Simulation summary

With GGA-PBE, we obtain for MgBeZn2S4 (R3m) (+2.4% uniaxial strain along [1-100], other dimensions held) a calculated energy gap of 2.64 eV.
With GGA-PBE, we obtain for MgPb₂SSe₂ (P3̄m1, no. 164) an elastic constant C13 of 38.84 GPa, an elastic constant C33 of 86.09 GPa, an elastic constant C44 of 35.94 GPa, a Voigt-Reuss-Hill Poisson ratio ν_VRH of 0.279, an aggregate compressional wave velocity VP of 3.667 km/s and a S-wave velocity of the polycrystalline material of 2.030 km/s.